According to r²SCAN+U, BaFe$_2$O$_4$ (Ama2, #40) has a density of 4.58 g/cm³. In experiments on BaFe2O4 (hexagonal, P63/mmc), the density is 4.78 g/cm³ (298 K, X-ray). According to PBE, Cu2B2S3 (P31m) has a density of 4.01 g/cm³ and a cohesive energy of 4.29 eV/atom. According to r²SCAN, Fe$_3$Nb$_2$Ni$_3$O$_{12}$ (P1, #1) has a density of 5.73 g/cm³ and a cohesive energy of 5.66 eV/atom. At the r²SCAN level, Ba$_2$CoO$_6$Pt (P-3m1, #164) shows a density of 7.36 g/cm³, an energy above competing phases of 26 meV/atom, a cohesive energy of 5.02 eV/atom and a states at Fermi level of 0.37 per eV per atom. At the r²SCAN level, Hf$_2$Ni$_4$Ta (I4/mmm, #139) shows a density of 12.48 g/cm³, a cohesive energy of 5.88 eV/atom and a states at Fermi level of 0.46 per eV per atom. At the r²SCAN+U level, hexagonal tungsten bronze F$_3$Fe shows a density of 3.15 g/cm³ and an energy above competing phases of 16 meV/atom. In the lab, F3Fe (R-3c) shows a density of 3.52 g/cm³ (293 K). According to PBE, LaO$_4$Pd$_2$ (I4$_1$/a, #88) has a density of 7.43 g/cm³, an energy above competing phases of -43 meV/atom, a cohesive energy of 5.03 eV/atom and a states at Fermi level of 0.70 per eV per atom. At the r²SCAN+rVV10 level, Eu$_3$I$_8$Sn (P-3m1, #164) shows a density of 5.14 g/cm³, an energy above competing phases of 7 meV/atom and a cohesive energy of 3.37 eV/atom. According to r²SCAN+rVV10, Li2CuO2 (Immm) has a density of 3.78 g/cm³, an energy above competing phases of -30 meV/atom and a cohesive energy of 4.18 eV/atom. Experiment gives it a density of 3.68 g/cm³ (single crystal, X-ray diffraction). At the PBE level, PrRh2B2 (Fddd) shows a density of 8.13 g/cm³, an energy above competing phases of -2 meV/atom and a states at Fermi level of 0.43 per eV per atom. At the r²SCAN+rVV10 level, AcTe$_2$Tl (Fm-3m, #225) shows a density of 8.60 g/cm³, an energy above competing phases of 85 meV/atom and a cohesive energy of 4.07 eV/atom. According to r²SCAN+U, FeOsF8 (C2/m) has a density of 5.04 g/cm³. At the r²SCAN+U level, MnNiO$_7$P$_2$ (C2, #5) shows a density of 3.97 g/cm³ and an energy above competing phases of -5 meV/atom. According to r²SCAN, Ni$_5$Sr (P-3, #147) has a density of 5.96 g/cm³, an energy above competing phases of 63 meV/atom, a cohesive energy of 4.13 eV/atom and a states at Fermi level of 0.90 per eV per atom. According to r²SCAN+U, CrFeO$_3$ (R-3, #148) has a density of 5.21 g/cm³. In the lab, CrFeO3 (R-3c) shows a density of 5 g/cm³. According to r²SCAN, ThPt5Sb (R-3m) has a density of 16.92 g/cm³, a cohesive energy of 6.07 eV/atom and a states at Fermi level of 0.17 per eV per atom.